First-principles data

Crystal & Symmetry & Functional & Remark & Result \\
\hline
CaAg(010) [Cmcm]/AlF3(01-12) [R-3c] interface, lattice match 2 & - & r2SCAN+rVV10 with HSE06 band edges & this method failed a lab check: a barrier's change between two metals on one substrate & n-SBH 1.82 eV; p-SBH 8.93 eV \\
Cu15Si4(110) [I-43d]/InGaP2(112) [P-4m2] [zincblende (110)] interface & - & r2SCAN+rVV10 with HSE06 band edges & this method failed a lab check: a barrier's change between two metals on one substrate & n-SBH 0.989 eV; p-SBH 0.791 eV \\
film of Cd(0001) on TaN(110) (rock salt type) & - & r2SCAN+rVV10 & - & interfacial spacing d 2.47 Å \\
Ir2Si(010) [Pnma]/TiN(100) [Fm-3m] junction, lattice match 2 & - & r2SCAN+rVV10 & - & work of interfacial separation 2.46 J/m^2; shortest interatomic distance across the interface 2.03 Å; contact potential difference (CPD) 2.41 eV \\
TbZn(100) [Pm-3m]/BaTiF6(11-20) [R-3m] interface & - & r2SCAN+rVV10 with HSE06 band edges & this method failed a lab check: a barrier's change between two metals on one substrate; 4f levels left out & n-SBH 0.397 eV; p-SBH 6.24 eV \\
K2Se(110) [Fm-3m]/ErAuSn(110) [F-43m] heterojunction, lattice match 2 & - & r2SCAN+rVV10 with HSE06 band edges & 4f levels left out & barrier height for holes going from K2Se to ErAuSn -3.03 eV; barrier height for electrons going from ErAuSn to K2Se -0.0963 eV \\
trigonal SrAs2O6 & P-31m, trigonal & DFT (r2SCAN) & - & modulus of elasticity in shear 66 GPa; E 168 GPa \\
Ti3B4(001) [Immm]/CdSe(110) [F-43m] interface, lattice match 2 & - & r2SCAN+rVV10 with HSE06 band edges & this method failed a lab check: a barrier's change between two metals on one substrate & n-SBH -0.333 eV; p-SBH 1.72 eV \\
SrAg5(10-10) [P6/mmm]/ZnGa2Se4(100) [I-4] junction & - & r2SCAN+rVV10 & this method failed a lab check: work of separation & work of interfacial separation 1.21 J/m^2 \\
film of Ag(001) on spinel-structured MgGa2O4(001) & - & r2SCAN+rVV10 & this method failed a lab check: a work of adhesion's change between two substrates & work of separation (WoS) 0.870 J/m^2; metal–substrate work of adhesion Wa (not exceeding 2σ_metal) 0.868 J/m^2; wetting angle 109 degrees \\
Cu/Pb interface & - & DFT (r2SCAN) & - & interfacial energy 0.447 J/m^2; ideal work of adhesion 1.42 J/m^2 \\
TaSi2(10-10) [P6422]/CoGa(110) [Pm-3m] junction & - & r2SCAN+rVV10 & - & work of interfacial separation 3.14 J/m^2; shortest interatomic distance across the interface 2.26 Å; contact potential difference (CPD) -1.22 eV \\